{"compound": "P2/c GdTaO4(001) covered by P21/c La2Si2O7(011)", "method": "r2SCAN+rVV10 with HSE06 band edges", "remark": "4f levels left out", "valence-band edge of the film above that of the substrate [eV]": -0.27, "conduction-band edge of the film above that of the substrate [eV]": 1.07}
{"compound": "AlAs/GaAs0.8125Sb0.1875 on GaAs0.8125Sb0.1875(001)", "method": "HSE06 with spin–orbit coupling", "conduction-band edge of the second layer above that of the first layer [eV]": -0.184, "valence-band edge of the first layer above that of the second layer [eV]": -0.766, "computed band gap of the first layer [eV]": 1.885, "computed band gap of the second layer [eV]": 0.935}
{"compound": "BiOI on SnSe2", "method": "r2SCAN+rVV10 with HSE06 band edges", "remark": "this method failed a lab check: barrier for holes", "valence-band edge of the bottom layer above that of the top layer [eV]": 0.310}
{"compound": "crystalline Zr3TaC4 deposited on Al2O3, with 7 interfacial O atoms per nm²", "method": "r2SCAN with HSE06 band edges", "remark": "a learned potential made the glass; doubtful", "p-type barrier height [eV]": 4.279}
{"compound": "Fm-3m RbI(100)/R-3m Bi2Te3(0001) stack", "method": "r2SCAN+rVV10", "W_sep [J/m²]": 0.21, "smallest cross-interface atomic separation [Å]": 3.92, "interface dipole potential step ΔV [eV]": -0.27}
{"compound": "PtTe on top of AlGaN2(000-1)", "method": "DFT-r2SCAN", "interfacial energy [J/m²]": 1.40}
{"compound": "ErPt3 on 3C-SiC(001)", "method": "DFT-r2SCAN", "interfacial energy [J/m²]": 0.96}
{"compound": "PdGa on top of Ga2AsP(110)", "method": "r2SCAN with HSE06 band edges", "remark": "this method failed its lab check", "n-type barrier height [eV]": 1.25, "p-type barrier height [eV]": 0.56}